Relaxed structures from a DFT study of N on O's site near the interface of Al2O3 on Al0.25Ga0.75N(0001)

They can include metastable forms and reference structures, such as a clean host or a free molecule. Learned potentials proposed many of the starting structures, and made any amorphous part.

A periodic cell (Al71Ga56H4N76O78, charge +3, net moment 2 μB), relaxed in HSE06:
285
Lattice="11.4785 0 0 -0.4415 11.47 0 -0.3357 -0.4538 23.5157" pbc="T T T"
N 3.518 0.882 0.026
N 5.592 3.186 0.036
N 2.538 4.003 0.118
N 10.962 4.784 0.134
N 7.85 5.498 0.064
N 0.837 10.082 0.07
N 0.37 1.677 0.194
N 8.735 2.392 0.162
N 4.738 6.316 0.163
N 4.01 9.325 0.24
N 6.55 0.162 0.329
N 1.754 7.08 0.28
N 10.047 7.828 0.347
N 9.116 10.904 0.309
N 6.953 8.588 0.359
Al 5.19 1.465 0.742
Ga 2.195 2.176 0.724
Ga 7.362 3.709 0.698
Ga 10.49 2.992 0.764
Ga 4.327 4.475 0.753
Ga 1.234 5.256 0.814
Ga 9.583 5.988 0.831
Ga 6.54 6.723 0.849
Al 3.503 7.58 0.84
Ga 2.599 10.617 0.76
Ga 10.971 11.336 0.794
Al 8.299 0.712 0.887
Ga 0.375 8.346 0.858
Al 5.676 9.859 0.929
Ga 8.73 9.104 0.971
N 5.176 1.402 2.675
N 2.154 2.17 2.692
N 10.514 2.968 2.708
N 7.398 3.729 2.686
N 4.315 4.5 2.709
N 3.402 7.564 2.725
N 2.558 10.667 2.713
N 10.947 11.372 2.737
N 8.245 0.681 2.762
N 1.237 5.304 2.757
N 9.607 6.012 2.773
N 6.518 6.788 2.773
N 0.393 8.308 2.791
N 5.658 9.901 2.789
N 8.737 9.095 2.863
Al 3.443 0.934 3.326
Ga 0.366 1.698 3.345
Ga 5.635 3.203 3.313
Ga 2.548 3.977 3.329
Al 6.504 0.196 3.35
Ga 8.734 2.476 3.35
Ga 10.948 4.744 3.377
Ga 7.834 5.495 3.375
Ga 4.74 6.283 3.363
Al 1.681 7.047 3.364
Ga 10.077 7.8 3.396
Ga 6.954 8.581 3.418
Ga 3.862 9.367 3.354
Ga 0.809 10.12 3.383
Ga 9.17 10.902 3.406
N 6.512 0.188 5.245
N 3.396 0.905 5.242
N 0.301 1.73 5.304
N 8.769 2.483 5.31
N 5.634 3.223 5.272
N 2.531 3.982 5.281
N 10.912 4.712 5.334
N 7.802 5.546 5.32
N 4.777 6.318 5.314
N 1.648 7.04 5.261
N 10.024 7.839 5.34
N 3.825 9.392 5.297
N 0.813 10.135 5.329
N 6.976 8.567 5.366
N 9.163 10.851 5.353
Ga 11.381 -0.071 5.942
Ga 8.273 0.69 5.914
Ga 5.164 1.437 5.881
Ga 2.087 2.199 5.918
Al 10.49 2.966 5.93
Ga 7.403 3.737 5.907
Ga 4.302 4.505 5.871
Ga 1.206 5.256 5.921
Ga 9.595 6.029 5.913
Al 6.517 6.808 5.896
Ga 3.406 7.588 5.891
Ga 0.335 8.336 5.913
Al 8.725 9.093 5.916
Ga 5.616 9.877 5.898
Al 2.538 10.642 5.9
N 5.146 1.454 7.836
N 10.474 2.923 7.85
N 4.242 4.495 7.817
N 6.511 6.811 7.789
N 3.389 7.629 7.842
N 8.733 9.113 7.819
N 2.547 10.623 7.801
N -0.076 -0.034 7.906
N 8.259 0.717 7.877
N 2.043 2.24 7.903
N 7.419 3.713 7.869
N 1.215 5.231 7.902
N 9.595 6.025 7.862
N 0.318 8.331 7.868
N 5.557 9.884 7.854
Ga 4.717 6.307 8.343
Al 8.727 2.457 8.435
Ga 5.608 3.241 8.402
Al 2.535 3.986 8.442
Ga 7.822 5.534 8.443
Ga 6.937 8.628 8.385
Al 3.821 9.38 8.427
Ga 6.478 0.199 8.477
Ga 3.382 0.935 8.466
Al 0.313 1.712 8.493
Ga 10.88 4.734 8.485
Ga 1.634 7.052 8.456
Ga 10.032 7.807 8.471
Ga 0.793 10.109 8.484
Ga 9.173 10.907 8.457
N 8.746 2.475 10.33
N 4.701 6.292 10.26
N 6.91 8.698 10.333
N 3.797 9.397 10.33
N 3.358 0.911 10.447
N 5.585 3.281 10.35
N 2.594 4.012 10.368
N 7.777 5.562 10.424
N 1.604 7.024 10.437
N 10.017 7.786 10.448
N 9.192 10.912 10.42
N 6.428 0.2 10.46
N 0.286 1.724 10.453
N 10.816 4.729 10.486
N 0.828 10.068 10.459
Ga 6.42 6.872 10.839
Ga 7.386 3.727 10.866
Al 4.339 4.576 10.886
Ga 1.172 5.213 10.897
Ga 3.398 7.57 10.886
Ga 8.707 9.14 10.909
Al 5.545 9.887 10.912
Ga 8.248 0.695 11.032
Ga 5.106 1.528 10.995
Ga 2.077 2.245 10.984
Al 10.426 2.951 10.992
Ga -0.064 -0.125 11.069
Ga 0.307 8.287 11.064
Al 2.531 10.622 11.062
Ga 9.487 6.052 11.167
H 8.281 0.727 12.579
O 4.674 4.763 12.64
O 6.341 7.342 12.633
O 5.229 9.768 12.644
O 7.369 3.436 12.738
O 3.552 7.293 12.718
O 10.408 2.983 12.845
O 1.034 5.021 12.768
O 8.946 8.993 12.797
O 4.775 2.097 12.851
O 1.914 2.448 12.932
O -0.201 10.848 12.899
O 2.602 10.866 12.865
O 8.876 6.274 13.139
O 0.118 7.98 13.055
Al 7.875 7.71 13.347
Al 5.704 3.513 13.482
Al 4.944 8.134 13.503
Al 0.55 3.456 13.584
Al 10.546 9.399 13.639
Al 8.808 2.939 13.712
Al 4.166 10.681 13.735
Al 3.708 5.793 13.785
Al 0.675 6.436 13.798
Al 3.361 2.277 13.943
Al 1.66 -0.165 14.151
O 8.648 1.34 14.625
O 5.578 0.323 14.683
O 10.917 5.645 14.738
O 2.2 6.195 14.727
O 4.898 6.659 14.733
O 3.958 3.807 14.782
O 4.168 9.236 14.766
O 0.445 0.967 14.913
O 7.084 8.334 14.856
O 9.591 10.242 14.938
O 3.147 0.846 14.976
Al 9.135 5.847 14.96
O 6.487 3.007 15.053
O 8.934 4.012 15.061
Al 10.208 0.496 15.156
Al 6.947 1.276 15.172
O 1.026 9.92 15.201
O 0.736 3.462 15.338
O 9.418 7.682 15.634
O 7.395 5.804 15.67
Al 8.418 9.189 15.739
Al 6.208 7.05 15.773
Al 7.422 4.088 16.236
Al 4.574 0.72 16.275
Al -0.255 4.7 16.291
Al 0.562 1.962 16.517
Al 2.2 6.4 16.48
Al 3.992 9.03 16.463
Al 4.295 3.934 16.554
O 10.356 1.245 16.707
O 6.397 1.057 16.826
O 2.486 8.124 16.776
Al 1.145 9.37 16.818
O 0.533 6.229 16.944
O 7.591 10.144 16.871
O 9.674 5.556 16.968
O 5.21 7.84 17.05
O 3.999 2.267 17.087
Al 10.438 7.202 17.069
O 3.985 10.645 17.217
O 5.872 4.409 17.269
O 3.166 5.155 17.285
O -0.451 8.881 17.331
O -0.204 3.385 17.535
O 8.422 3.52 17.665
Al 7.342 -0.032 17.763
O 1.575 1.328 17.911
Al 9.592 2.235 17.922
O 7.52 7.391 18.221
O 1.731 9.881 18.461
O 8.553 0.904 18.568
Al 9.054 4.991 18.576
Al 3.315 2.238 18.753
O 9.979 7.276 18.849
Al 4.956 7.501 18.759
Al 10.405 9.198 19.012
Al 1.584 -0.028 19.132
Al 5.886 4.487 19.108
N 6.838 7.864 19.109
O 5.918 10.647 19.064
O 2.107 3.567 19.181
O 3.829 8.717 19.244
Al 4.09 10.585 19.189
O -0.561 10.944 19.167
Al 0.263 3.351 19.331
Al 2.913 5.189 19.271
O 4.65 5.893 19.289
O 3.441 0.565 19.435
O 1.715 6.575 19.352
O 8.805 9.945 19.433
O 10.534 2.04 19.463
O 4.769 3.17 19.536
O 10.64 4.848 19.496
Al 9.889 0.336 19.603
O 7.552 5.04 19.59
Al 2.011 8.39 19.57
Al 7.163 9.659 19.741
Al -0.117 6.572 19.785
O 0.237 8.483 20.058
O 1.637 -0.334 21.037
O 6.726 2.013 21.216
O 0.56 3.53 21.2
O 3.063 5.043 21.163
O 4.023 10.553 21.154
O 9.256 0.487 21.297
O 5.802 4.667 21.377
O 2.176 8.573 21.37
O 3.418 2.202 21.454
Al 5.225 2.828 21.456
O 8.952 3.748 21.487
Al 7.598 5.008 21.55
O 10.817 6.263 21.486
O 5.027 7.594 21.482
O 7.19 9.537 21.476
Al 3.216 0.384 21.583
O 7.999 6.859 21.57
O 10.051 9.157 21.672
Al 0.556 9.512 21.657
Al 8.331 2.017 21.794
Al 2.252 3.55 21.762
Al 10.604 4.435 21.757
Al 4.509 5.826 21.816
Al 3.786 8.951 21.9
Al 9.644 7.448 22.046
Al 8.755 10.334 22.003
Al 6.691 7.955 22.082
H 0.03 1.207 22.69
H 6.221 -0.311 22.821
H 1.393 6.648 22.778

A periodic cell (Al71Ga56H4N76O78, charge +3, net moment 2 μB), relaxed in HSE06:
285
Lattice="11.4785 0 0 -0.4415 11.47 0 -0.3357 -0.4538 23.5157" pbc="T T T"
N 3.517 0.884 0.021
N 5.591 3.188 0.032
N 2.538 4.005 0.113
N 10.959 4.785 0.129
N 7.849 5.502 0.062
N 0.835 10.084 0.065
N 0.369 1.679 0.19
N 8.734 2.394 0.155
N 4.738 6.318 0.159
N 4.008 9.326 0.236
N 6.548 0.163 0.324
N 1.753 7.081 0.276
N 10.047 7.831 0.344
N 9.114 10.905 0.303
N 6.951 8.591 0.359
Al 5.188 1.467 0.738
Ga 2.193 2.178 0.721
Ga 7.362 3.712 0.694
Ga 4.326 4.476 0.75
Ga 10.488 2.993 0.76
Ga 1.233 5.257 0.81
Ga 9.583 5.99 0.829
Ga 6.539 6.724 0.848
Al 3.502 7.581 0.837
Ga 2.596 10.619 0.756
Ga 10.969 11.337 0.789
Al 8.297 0.713 0.882
Ga 0.375 8.348 0.855
Al 5.673 9.861 0.926
Ga 8.729 9.105 0.969
N 5.175 1.403 2.671
N 2.154 2.171 2.689
N 10.514 2.969 2.704
N 7.398 3.73 2.682
N 4.315 4.501 2.706
N 3.402 7.565 2.722
N 2.558 10.668 2.709
N 10.947 11.373 2.733
N 8.244 0.682 2.758
N 1.237 5.305 2.753
N 9.607 6.013 2.77
N 6.518 6.789 2.771
N 0.393 8.309 2.789
N 5.657 9.902 2.786
N 8.737 9.096 2.86
Al 6.504 0.197 3.348
Al 3.443 0.935 3.323
Ga 0.365 1.698 3.342
Ga 8.733 2.476 3.348
Ga 5.635 3.204 3.311
Ga 2.548 3.978 3.327
Ga 10.948 4.745 3.374
Ga 7.834 5.496 3.373
Ga 4.739 6.284 3.361
Al 1.681 7.047 3.362
Ga 10.077 7.801 3.394
Ga 6.953 8.582 3.416
Ga 3.861 9.368 3.353
Ga 0.808 10.121 3.381
Ga 9.169 10.904 3.404
N 6.513 0.188 5.242
N 3.396 0.905 5.239
N 0.302 1.73 5.301
N 8.77 2.483 5.308
N 5.635 3.223 5.269
N 2.532 3.982 5.279
N 10.913 4.712 5.332
N 7.803 5.547 5.318
N 4.778 6.318 5.312
N 1.649 7.04 5.259
N 10.025 7.839 5.338
N 3.826 9.392 5.296
N 0.814 10.135 5.327
N 6.977 8.568 5.364
N 9.164 10.851 5.35
Ga 11.382 -0.071 5.941
Ga 8.273 0.69 5.913
Ga 5.165 1.437 5.879
Ga 2.088 2.199 5.916
Al 10.491 2.966 5.928
Ga 7.404 3.738 5.905
Ga 4.303 4.506 5.87
Ga 1.207 5.256 5.92
Ga 9.595 6.029 5.912
Al 6.518 6.809 5.895
Ga 3.407 7.589 5.891
Ga 0.336 8.336 5.913
Al 8.726 9.093 5.915
Ga 5.617 9.877 5.897
Al 2.539 10.642 5.899
N 5.147 1.453 7.835
N 10.476 2.922 7.848
N 4.244 4.495 7.815
N 6.512 6.811 7.787
N 3.391 7.628 7.842
N 8.734 9.112 7.818
N 2.548 10.622 7.801
N -0.075 -0.035 7.904
N 8.261 0.716 7.876
N 2.044 2.239 7.901
N 7.421 3.713 7.867
N 1.217 5.231 7.902
N 9.596 6.025 7.861
N 0.319 8.33 7.867
N 5.559 9.883 7.853
Ga 4.72 6.307 8.344
Al 8.728 2.457 8.434
Ga 5.609 3.24 8.402
Al 2.537 3.985 8.441
Ga 7.824 5.534 8.442
Ga 6.939 8.627 8.387
Al 3.823 9.38 8.428
Ga 6.479 0.198 8.477
Ga 3.384 0.934 8.465
Al 0.315 1.711 8.492
Ga 10.882 4.734 8.484
Ga 1.636 7.052 8.457
Ga 10.033 7.806 8.472
Ga 0.794 10.108 8.484
Ga 9.175 10.905 8.458
N 8.749 2.474 10.327
N 4.705 6.291 10.261
N 6.913 8.697 10.335
N 3.8 9.396 10.332
N 3.359 0.909 10.447
N 5.587 3.28 10.35
N 2.597 4.01 10.367
N 7.779 5.561 10.422
N 1.608 7.024 10.438
N 10.02 7.785 10.448
N 9.194 10.909 10.421
N 6.43 0.199 10.461
N 0.288 1.721 10.452
N 10.819 4.728 10.484
N 0.83 10.066 10.459
Ga 6.423 6.871 10.842
Ga 7.388 3.726 10.865
Al 4.342 4.575 10.887
Ga 1.176 5.211 10.895
Ga 3.402 7.569 10.892
Ga 8.71 9.138 10.916
Al 5.548 9.886 10.915
Ga 8.251 0.695 11.031
Ga 5.108 1.527 10.995
Ga 2.079 2.243 10.984
Al 10.429 2.95 10.99
Ga -0.063 -0.127 11.07
Ga 0.309 8.285 11.066
Al 2.533 10.621 11.062
Ga 9.49 6.05 11.166
H 8.288 0.732 12.577
O 4.68 4.763 12.641
O 6.351 7.338 12.637
O 5.235 9.764 12.647
O 7.371 3.431 12.736
O 3.564 7.293 12.723
O 10.411 2.979 12.842
O 1.04 5.017 12.765
O 8.953 8.987 12.804
O 4.775 2.096 12.851
O 1.914 2.444 12.931
O -0.202 10.845 12.9
O 2.603 10.863 12.865
O 8.883 6.266 13.132
O 0.125 7.977 13.055
Al 7.883 7.703 13.356
Al 5.706 3.511 13.481
Al 4.958 8.13 13.513
Al 0.552 3.456 13.582
Al 8.81 2.929 13.708
Al 10.554 9.395 13.653
Al 4.167 10.675 13.734
Al 3.717 5.793 13.79
Al 0.683 6.432 13.795
Al 3.361 2.274 13.943
Al 1.657 -0.167 14.149
O 8.645 1.332 14.624
O 5.573 0.322 14.682
O 10.924 5.635 14.729
O 2.205 6.193 14.727
O 4.906 6.657 14.744
O 3.958 3.806 14.781
O 4.17 9.234 14.769
O 0.443 0.963 14.915
Al 9.141 5.833 14.949
O 7.082 8.329 14.861
O 9.588 10.24 14.945
O 3.142 0.844 14.978
O 6.488 3.004 15.052
O 8.943 3.999 15.059
Al 10.204 0.493 15.159
Al 6.944 1.273 15.171
O 1.007 9.911 15.192
O 0.742 3.458 15.337
O 7.4 5.792 15.644
O 9.426 7.68 15.614
Al 8.415 9.183 15.743
Al 6.218 7.041 15.792
Al 7.426 4.086 16.23
Al 4.57 0.719 16.274
Al -0.25 4.696 16.285
Al 0.56 1.96 16.515
Al 2.202 6.4 16.479
Al 3.991 9.029 16.466
Al 4.296 3.934 16.551
O 10.352 1.248 16.707
O 6.394 1.056 16.825
O 2.482 8.125 16.774
Al 1.139 9.366 16.812
O 0.533 6.229 16.939
O 7.584 10.139 16.874
O 9.675 5.555 16.952
O 3.999 2.267 17.086
Al 10.435 7.199 17.056
O 5.205 7.837 17.057
O 3.982 10.645 17.218
O 5.874 4.416 17.261
O 3.168 5.154 17.286
O -0.457 8.876 17.329
O -0.204 3.385 17.533
O 8.42 3.53 17.67
Al 7.339 -0.031 17.764
O 1.572 1.327 17.91
Al 9.591 2.243 17.922
N 7.484 7.444 18.178
O 1.723 9.88 18.455
O 8.552 0.906 18.565
Al 9.054 5.014 18.567
Al 3.314 2.24 18.751
O 9.966 7.263 18.841
Al 4.969 7.513 18.769
Al 10.399 9.194 19.007
Al 1.579 -0.029 19.129
Al 5.887 4.497 19.098
O 5.918 10.644 19.062
O 2.107 3.568 19.181
O 6.749 7.927 19.153
O 3.829 8.721 19.244
Al 4.09 10.589 19.188
O -0.568 10.94 19.166
Al 0.262 3.352 19.327
Al 2.919 5.191 19.265
O 4.658 5.904 19.287
O 1.716 6.574 19.347
O 3.439 0.566 19.433
O 8.796 9.929 19.416
O 10.534 2.04 19.461
O 4.768 3.182 19.53
O 10.639 4.848 19.49
Al 9.885 0.337 19.597
O 7.549 5.073 19.578
Al 2.009 8.39 19.563
Al 7.157 9.642 19.727
Al -0.118 6.569 19.779
O 0.231 8.475 20.049
O 1.634 -0.333 21.031
O 6.723 2.013 21.208
O 0.558 3.533 21.197
O 3.066 5.045 21.158
O 4.021 10.556 21.152
O 9.25 0.484 21.289
O 3.419 2.205 21.448
Al 5.225 2.833 21.45
O 5.805 4.671 21.373
O 2.171 8.576 21.363
O 8.946 3.753 21.478
Al 7.598 5.017 21.549
O 10.814 6.264 21.481
O 5.027 7.597 21.477
O 7.19 9.531 21.463
Al 3.214 0.387 21.578
O 7.998 6.864 21.569
O 10.049 9.16 21.665
Al 0.551 9.513 21.652
Al 8.328 2.019 21.786
Al 2.252 3.553 21.756
Al 10.6 4.436 21.752
Al 4.511 5.828 21.812
Al 3.782 8.953 21.895
Al 9.643 7.45 22.043
Al 8.749 10.333 21.997
Al 6.689 7.957 22.083
H 0.028 1.208 22.686
H 6.218 -0.31 22.816
H 1.392 6.65 22.774

A periodic cell (Al71Ga56H4N76O78, charge +2, net moment 1 μB), relaxed in HSE06:
285
Lattice="11.4785 0 0 -0.4415 11.47 0 -0.3357 -0.4538 23.5157" pbc="T T T"
N 3.517 0.883 0.029
N 5.592 3.187 0.048
N 2.541 4 0.126
N 10.961 4.787 0.133
N 7.851 5.502 0.074
N 0.831 10.082 0.069
N 0.369 1.678 0.2
N 8.737 2.395 0.169
N 4.738 6.317 0.161
N 4 9.321 0.229
N 6.546 0.162 0.326
N 1.752 7.079 0.286
N 9.104 10.899 0.281
N 10.047 7.832 0.35
N 6.948 8.595 0.351
Al 5.189 1.467 0.745
Ga 2.195 2.175 0.73
Ga 7.364 3.712 0.701
Ga 10.49 2.997 0.767
Ga 4.33 4.478 0.757
Ga 1.234 5.254 0.816
Ga 9.584 5.99 0.834
Ga 6.539 6.726 0.847
Al 3.504 7.578 0.841
Ga 2.595 10.616 0.757
Ga 10.958 11.333 0.783
Al 8.299 0.71 0.879
Ga 0.374 8.347 0.861
Al 5.668 9.859 0.921
Ga 8.725 9.108 0.965
N 5.181 1.402 2.682
N 2.159 2.17 2.701
N 10.52 2.97 2.715
N 7.404 3.73 2.694
N 4.321 4.503 2.717
N 3.408 7.565 2.73
N 2.562 10.667 2.716
N 10.948 11.371 2.733
N 8.25 0.679 2.76
N 1.243 5.305 2.764
N 9.614 6.013 2.78
N 6.523 6.792 2.775
N 0.399 8.308 2.798
N 5.66 9.902 2.787
N 8.741 9.096 2.861
Al 3.45 0.933 3.334
Ga 0.37 1.696 3.35
Ga 5.641 3.204 3.321
Ga 2.554 3.979 3.34
Al 6.511 0.195 3.355
Ga 8.739 2.475 3.356
Ga 10.955 4.746 3.387
Ga 7.84 5.498 3.382
Ga 4.747 6.286 3.372
Al 1.688 7.047 3.374
Ga 10.082 7.802 3.403
Ga 6.958 8.584 3.423
Ga 3.867 9.368 3.363
Ga 0.812 10.121 3.389
Ga 9.174 10.902 3.412
N 6.525 0.187 5.252
N 3.408 0.903 5.252
N 0.312 1.727 5.312
N 8.78 2.482 5.318
N 5.644 3.224 5.281
N 2.544 3.984 5.294
N 10.925 4.713 5.346
N 7.813 5.549 5.329
N 4.79 6.321 5.325
N 1.663 7.041 5.273
N 10.037 7.841 5.348
N 3.838 9.392 5.308
N 0.825 10.135 5.339
N 6.988 8.569 5.372
N 9.174 10.85 5.359
Ga 8.286 0.689 5.93
Ga 5.177 1.437 5.895
Ga 2.098 2.199 5.931
Al 10.502 2.965 5.941
Ga 7.414 3.739 5.919
Ga 4.316 4.509 5.888
Ga 1.22 5.259 5.94
Ga 9.606 6.032 5.929
Al 6.53 6.811 5.914
Ga 3.421 7.59 5.913
Ga 0.348 8.335 5.933
Al 8.738 9.093 5.931
Ga 5.63 9.877 5.916
Al 2.55 10.64 5.917
Ga -0.087 -0.073 5.959
N 4.261 4.5 7.834
N 6.531 6.815 7.805
N 8.753 9.112 7.831
N 2.566 10.62 7.819
N -0.061 -0.038 7.921
N 8.278 0.716 7.893
N 5.163 1.454 7.851
N 2.059 2.24 7.914
N 10.491 2.922 7.86
N 7.435 3.715 7.877
N 1.236 5.235 7.922
N 9.612 6.027 7.876
N 3.414 7.632 7.865
N 0.338 8.327 7.887
N 5.579 9.885 7.87
Ga 5.625 3.243 8.425
Ga 4.743 6.312 8.381
Ga 6.962 8.631 8.421
Ga 6.496 0.2 8.503
Ga 3.399 0.935 8.487
Al 0.329 1.709 8.512
Al 8.742 2.46 8.451
Al 2.556 3.985 8.462
Ga 10.897 4.735 8.504
Ga 7.84 5.535 8.468
Ga 1.661 7.056 8.492
Ga 10.05 7.808 8.503
Al 3.846 9.384 8.459
Ga 0.811 10.106 8.511
Ga 9.189 10.899 8.489
N 8.764 2.483 10.34
N 4.739 6.297 10.298
N 5.602 3.283 10.369
N 2.621 4.005 10.385
N 7.801 5.558 10.44
N 6.944 8.707 10.361
N 3.835 9.409 10.363
N 9.209 10.903 10.45
N 6.453 0.207 10.484
N 3.376 0.91 10.464
N 0.304 1.718 10.466
N 10.843 4.726 10.496
N 1.65 7.028 10.475
N 10.045 7.782 10.471
N 0.851 10.063 10.481
Ga 7.399 3.729 10.904
Al 4.363 4.578 10.923
Ga 1.2 5.21 10.909
Ga 6.463 6.881 10.894
Ga 3.449 7.586 10.945
Ga 5.124 1.532 11.023
Ga 2.092 2.241 11.011
Al 10.444 2.95 11.009
Ga 8.741 9.131 10.996
Al 5.584 9.893 10.961
Ga -0.049 -0.134 11.103
Ga 8.275 0.703 11.05
Ga 0.331 8.282 11.111
Al 2.552 10.623 11.087
Ga 9.512 6.048 11.2
H 8.335 0.778 12.595
O 4.688 4.766 12.677
O 6.458 7.364 12.672
O 5.307 9.799 12.7
O 7.36 3.415 12.765
O 1.062 4.992 12.768
O 3.687 7.362 12.765
O 4.774 2.084 12.866
O 10.414 2.96 12.854
O 9.032 8.964 12.864
O -0.184 10.847 12.916
O 2.618 10.864 12.888
O 1.91 2.412 12.96
O 8.938 6.229 13.119
O 0.184 7.955 13.07
Al 7.973 7.684 13.464
Al 0.549 3.451 13.604
Al 5.692 3.5 13.552
Al 5.115 8.158 13.624
Al 8.8 2.878 13.725
Al 3.809 5.884 13.806
Al 0.724 6.407 13.798
Al 10.657 9.391 13.791
Al 4.185 10.676 13.759
Al 3.363 2.239 13.972
Al 1.628 -0.157 14.154
O 5.548 0.345 14.734
O 8.631 1.298 14.66
O 10.963 5.588 14.709
O 2.261 6.184 14.718
O 4.026 3.727 14.808
O 5.022 6.651 14.784
O 4.168 9.252 14.794
Al 9.174 5.768 14.924
O 7.053 8.348 14.914
O 3.103 0.811 15.013
O 0.415 0.935 14.977
O 9.58 10.237 14.997
O 6.535 2.982 15.089
O 8.996 3.943 15.071
O 0.831 9.846 15.117
Al 10.166 0.477 15.245
Al 6.946 1.245 15.251
O 0.767 3.44 15.355
O 9.443 7.684 15.521
O 7.43 5.759 15.552
Al 8.387 9.196 15.8
Al 6.291 7.034 15.991
Al 7.456 4.098 16.232
Al 4.554 0.719 16.32
Al -0.23 4.693 16.289
Al 0.553 1.964 16.546
Al 2.206 6.412 16.475
Al 3.913 9.031 16.477
Al 4.3 3.937 16.572
O 2.372 8.161 16.717
O 10.332 1.287 16.764
Al 1.035 9.358 16.779
O 7.607 10.324 16.812
O 6.347 1.084 16.898
O 9.682 5.55 16.905
O 0.524 6.254 16.914
Al 10.385 7.195 17.028
O 4.961 7.746 17.028
O 3.983 2.275 17.117
O 5.876 4.462 17.262
O 3.143 5.147 17.291
O -0.557 8.88 17.329
O 3.958 10.641 17.251
O -0.177 3.408 17.555
O 7.374 7.537 17.64
O 8.424 3.602 17.705
Al 7.331 0.027 17.834
O 1.574 1.33 17.93
Al 9.578 2.307 17.969
O 1.654 9.869 18.413
O 8.529 0.986 18.627
Al 9.056 5.15 18.58
Al 3.333 2.239 18.788
O 9.912 7.166 18.826
Al 4.964 7.494 18.757
N 6.788 7.9 18.773
Al 10.386 9.233 19.011
Al 1.587 -0.031 19.125
Al 5.892 4.524 19.101
O 5.947 10.615 19.087
O 2.121 3.562 19.216
Al 4.133 10.572 19.211
O -0.562 10.966 19.181
Al 0.274 3.358 19.345
Al 2.904 5.197 19.275
O 4.621 5.886 19.327
O 1.697 6.572 19.341
O 3.798 8.716 19.265
O 3.449 0.546 19.448
O 8.815 9.985 19.407
O 10.547 2.059 19.487
O 4.802 3.172 19.544
O 10.641 4.84 19.516
Al 1.988 8.393 19.54
Al 9.882 0.365 19.604
O 7.542 5.108 19.601
Al 7.201 9.494 19.616
Al -0.133 6.563 19.774
O 0.197 8.459 20.019
O 1.638 -0.344 21.035
O 6.722 1.995 21.24
O 0.56 3.531 21.218
O 3.046 5.05 21.181
O 4.026 10.549 21.174
O 9.267 0.496 21.307
O 5.805 4.663 21.398
O 2.141 8.572 21.354
O 7.208 9.486 21.391
O 3.422 2.201 21.45
Al 5.233 2.833 21.45
O 8.94 3.752 21.493
Al 7.596 5.02 21.543
O 10.814 6.271 21.489
O 5.022 7.591 21.478
Al 3.219 0.379 21.578
O 7.997 6.86 21.583
Al 10.597 4.439 21.743
O 10.052 9.159 21.661
Al 0.538 9.51 21.651
Al 8.333 2.016 21.794
Al 2.253 3.55 21.765
Al 4.507 5.825 21.801
Al 3.764 8.937 21.878
Al 9.639 7.451 22.048
Al 8.726 10.325 21.958
Al 6.685 7.959 22.07
H 0.027 1.213 22.696
H 6.211 -0.307 22.818
H 1.391 6.646 22.783
